Calculated properties

formula & symmetry & method & ρ(300 K) for 8 nm × 8 nm wire [micro-ohm cm] \\
\hline
ZrAs & Fm-3m, #225 & PBEsol & 41.7 \\